According to HISS, interstitial H near the interface of SiO2 on relaxed Si0.25Ge0.75(001) (8.7 Å into the Si0.25Ge0.75 from interface 1, bonded to 1 Ge + 1 Si at charge +1, bonded to 1 Si at charge -1) (remark: one site in one model; its depth differs with its charge; the same calculation in HSE06 missed its lab check) has an effective correlation energy U (charge 0) of -0.39 eV. According to rev-vdW-DF2, HCl adsorbed on a silicon-terminated NbSi2(10-12) slab precovered with 13.7 oxygen atoms per nm² (surface cell area 1.53 nm²) (remark: the surface itself rearranges; the layer rearranges into a lower form than its reference; an adsorbed state may be short-lived; only a state on top of the layer, and a chemisorbed one may have been missed; may include a further rebuilding of the surface) has a Cl-H bond length within the adsorbate of 1.30 Å. At the PBEsol level, a Pb atom occupying a C lattice site (Pb_C) in β-CSi (charge state +3, 3 unpaired electrons) (remark: its small supercell probably lowers the symmetry; from a small supercell, whose images affect the defect strongly) shows an on-site force constant of Pb (softest direction) of 15.9 eV/Å², an on-site force constant of Pb (intermediate direction) of 15.9 eV/Å² and an on-site force constant of Pb (stiffest direction) of 16.0 eV/Å². According to r2SCAN, an In atom (bonded to 4 O; 3.70 Å from the defect) at an O vacancy holding two H (charge 0; as two H on metals; the missing O was bonded to 4 In; nearest metals In at 1.7 Å, In at 2.4 Å, In at 2.4 Å, In at 2.8 Å and Zn at 3.7 Å) in a-In-Zn-O (cation ratio In:Zn = 2:1) (remark: such values missed their lab check, which had only other elements; a learned potential made the glass; includes a lasting rearrangement of the glass) has a quadrupole coupling C_Q of ¹¹⁵In of 325 MHz and a field-gradient asymmetry η of 0.42. At the LAK on r2SCAN geometries level, an O atom (bonded to 2 In and 2 Ga; 3.25 Å from the defect) at an O vacancy holding one H (charge -1; as H on metal; the missing O was bonded to 1 In, 1 Ga and 1 Zn; nearest metals In at 1.9 Å, Ga at 2.0 Å, Zn at 2.4 Å, In at 2.5 Å and Ga at 3.0 Å) in In-Ga-Zn oxide (amorphous, 3:2:1 metal atomic ratio) (remark: such values missed their lab check; a learned potential made the glass; it may ionize in a larger cell; metals trap two of the electrons, and in HSE06 such forms are almost never as stable as charge +1; includes a lasting rearrangement of the glass; the sign means little, as η is near 1) shows a quadrupole coupling C_Q of ¹⁷O of -2.15 MHz. At the RPBE level, an adsorbed indium cluster of 4 atoms on clean TaC(100) (most stable structure located, not reacted with the substrate) (remark: the same calculation in r2SCAN+rVV10 missed its lab check; a cluster changed between flat and heaped in this method) shows a binding energy per atom against isolated adatoms (positive if bound) of 0.34 eV, an energy to detach one atom as an isolated adatom of 0.54 eV, a binding energy per atom against free atoms (positive if bound) of 2.03 eV and an energy to split into adsorbed clusters of 2 and 2 atoms of 0.38 eV. According to HSE06-D3(BJ)//r2SCAN+rVV10 with a ωB97M-V cluster correction, the reaction Sb(CH3)3(g) → Sb(CH3)2* + CH3* (dissociative adsorption) at the two atoms of one dimer (bare Ge and bare Ge) on otherwise H-passivated Ge(001)-2×1 surface (2.56 nm² surface cell) (remark: r2SCAN+rVV10 missed its lab check on barriers; one fragment hasn't reached its own site) has an activation barrier (from the adsorbed state) of 1.74 eV and a transition-state energy (relative to the separated reactants) of 0.16 eV. At the RPBE//rev-vdW-DF2 level, the reaction Co(EtCp)2* → Co(cyclo[C(CHCH3)CHCHCHCH])(EtCp)* + H* on Co(0001) (remark: this method puts whole depositions too far uphill; an adsorbate's ring lies on the surface, and has nearly left its metal) shows a reaction energy (each species adsorbed separately) of 0.75 eV.